Calculated properties

Formula & Symmetry & Case & Theory & Result \\
\hline
SiGe5N8 & Pm & - & DFT-PBE & highest zone-centre vibration of the computed cell 912.6 cm⁻¹; energy of mixing from Si3N4 and Ge3N4 in the P63/m structure 10.69 meV/atom \\
RbNa2BO3 & Pmmn & - & DFT-PBE & highest zone-centre vibration of the computed cell 1195 cm⁻¹ \\
zinc-blende CdSe & F-43m & - & MACE-MPA-0 (machine-learned potential) & highest zone-centre vibration of the computed cell 157.0 cm⁻¹ \\
Br$_{3}$In & - & two-dimensional crystal & DFT-PBEsol & highest zone-centre vibration of the computed cell 220.9 cm⁻¹ \\
cubic ordered Sc$_{0.75}$Al$_{0.25}$N & Pm-3m & - & DFT-PBE & highest zone-centre vibration of the computed cell 548.4 cm⁻¹; energy of mixing from ScN and AlN in the Fm-3m structure 113.8 meV/atom \\
ordered In$_{0.75}$Ga$_{0.25}$S & - & two-dimensional crystal & PET-MAD-S 1.6 (machine-learned potential) & highest zone-centre vibration of the computed cell 333.2 cm⁻¹; energy of mixing from GaS and InS as such sheets 16.81 meV/atom \\
monoclinic ordered CdSnAs$_{0.5}$P$_{1.5}$ & C2 & - & DFT (LDA) & highest zone-centre vibration of the computed cell 337.6 cm⁻¹; energy of mixing from CdSnAs2 and CdSnP2 in the I-42d structure 0.902 meV/atom \\
calcite-type SrCO3 & R-3c & - & DFT-PBEsol & highest zone-centre vibration of the computed cell 1426 cm⁻¹ \\
trigonal AgCrK$_{3}$O$_{8}$Se & P3m1 & - & DFT-PBE & highest zone-centre vibration of the computed cell 951.7 cm⁻¹ \\
rhombohedral C$_{2}$CaO$_{6}$Zn & R-3 & - & PBE+U & highest zone-centre vibration of the computed cell 1378 cm⁻¹; energy of mixing from CaCO3 and ZnCO3 in the R-3c structure 1.108 meV/atom \\
LaYAl2O6 & R32 & - & MACE-MPA-0 (machine-learned potential) & highest zone-centre vibration of the computed cell 730.5 cm⁻¹ \\
monoclinic CGe$_{5}$Sn$_{2}$ & Pm & - & GFN1-xTB (tight binding) & highest zone-centre vibration of the computed cell 605.0 cm⁻¹ \\
Cd4Zn2Te3S3 & C2 & - & DFT-r2SCAN & highest zone-centre vibration of the computed cell 271.7 cm⁻¹; energy of mixing from Cd2ZnTe3 and Cd2ZnS3 in the C2 structure 46.69 meV/atom \\
Pb2TeSe & P4/mmm & - & DFT-r2SCAN & highest zone-centre vibration of the computed cell 93.50 cm⁻¹ \\
pyrochlore Lu2Zr2O7 & Fd-3m & - & r2SCAN+rVV10 & highest zone-centre vibration of the computed cell 793.5 cm⁻¹ \\
orthorhombic H$_{3}$PbZr & Cmcm & - & PET-MAD-S 1.6 (machine-learned potential) & highest zone-centre vibration of the computed cell 1505 cm⁻¹ \\
orthorhombic Br$_{3}$Cl$_{3}$Rb$_{2}$Te & Fmm2 & - & MACE-MPA-0 (machine-learned potential) & highest zone-centre vibration of the computed cell 249.1 cm⁻¹ \\
tetragonal BiLaPb$_{2}$ & P4/mmm & - & DFT-r2SCAN & highest zone-centre vibration of the computed cell 111.1 cm⁻¹ \\
zinc blende CdS & F-43m & - & DFT-PBE & highest zone-centre vibration of the computed cell 272.4 cm⁻¹ \\
orthorhombic ordered Hf$_{0.25}$Ti$_{0.25}$Zr$_{0.5}$O$_{2}$ & C222 & - & DFT-PBE & highest zone-centre vibration of the computed cell 792.1 cm⁻¹ \\
rhombohedral ordered Ge$_{0.5}$Sn$_{0.5}$TiO$_{4}$ & R3m & - & MACE-MPA-0 (machine-learned potential) & highest zone-centre vibration of the computed cell 956.7 cm⁻¹ \\
Rb2Au2I5Cl & Cm & - & PET-OMat-S+D3(BJ) (machine-learned potential) & highest zone-centre vibration of the computed cell 291.8 cm⁻¹; energy of mixing from RbAuI3 and RbAuCl3 in the C2/m structure 1.494 meV/atom \\
tetragonal ordered Sn$_{0.5}$Ge$_{0.5}$PbSe$_{2}$ & P4/mmm & - & DFT-PBEsol & highest zone-centre vibration of the computed cell 119.5 cm⁻¹; shear modulus (Hill average) 33.27 GPa; Young's modulus (Hill average) 83.32 GPa; Poisson's ratio (Hill average) 0.252; longitudinal speed of sound in a polycrystal 3.723 km/s; transverse speed of sound in a polycrystal 2.143 km/s \\
rhombohedral Cu$_{3}$SSe$_{3}$Ta & R3m & - & DFT-PBEsol & highest zone-centre vibration of the computed cell 401.8 cm⁻¹; energy of mixing from Cu3TaS4 and Cu3TaSe4 in the P-43m structure -2.749 meV/atom \\
orthorhombic BrH$_{2}$LiO & Cmcm & - & DFT-PBEsol & highest zone-centre vibration of the computed cell 3328 cm⁻¹ \\
Sn2SeS & P4/mmm & - & DFT (LDA) & highest zone-centre vibration of the computed cell 110.1 cm⁻¹ \\
cubic F$_{6}$K$_{2}$Si & - & - & DFT-PBEsol & highest zone-centre vibration of the computed cell 726.8 cm⁻¹ \\
orthorhombic ordered Sn$_{0.5}$Si$_{0.5}$O$_{2}$ & Cmmm & - & DFT-PBE & highest zone-centre vibration of the computed cell 801.7 cm⁻¹ \\
tetragonal NbO$_{8}$VZr$_{2}$ & I-4 & - & MACE-MPA-0 (machine-learned potential) & highest zone-centre vibration of the computed cell 753.7 cm⁻¹ \\
tetragonal Ba$_{2}$OPbSr & P4/mmm & - & PBE+D3(BJ) & highest zone-centre vibration of the computed cell 216.1 cm⁻¹ \\
α-quartz GeO2 & P3221 & - & DFT (LDA) & highest zone-centre vibration of the computed cell 913.9 cm⁻¹ \\
cubic ordered Na$_{0.25}$Li$_{0.75}$F & Pm-3m & - & r2SCAN+D4 & highest zone-centre vibration of the computed cell 495.3 cm⁻¹; energy of mixing from LiF and NaF in the Fm-3m structure 74.95 meV/atom \\